{"compound": "hexagonal Ti2InN (titanium indium nitride)", "space_group": "P63/mmc", "system": "Mg-on-In substitution, 1 out of 8", "method": "r²SCAN+D3(BJ)", "substitutional energy [eV]": 0.4}
{"compound": "tetragonal ordered Pd2ZnSn0.5Ge0.5", "space_group": "P4/mmm", "system": "Cd-on-Zn substitution (8-fold site), 1 out of 8", "method": "DFT (PBEsol)", "substitutional energy [eV]": 0.5}
{"compound": "Ta3B2", "space_group": "P4/mbm", "system": "Nb substituting for Ta (12-fold site), 1 in 24", "method": "HSE06 hybrid DFT", "substitutional energy [eV]": 0.0}
{"compound": "RaAgSF", "space_group": "P4/nmm", "system": "Zn substituting for Ag, 1 in 8", "method": "r²SCAN+rVV10", "substitutional energy [eV]": 0.7}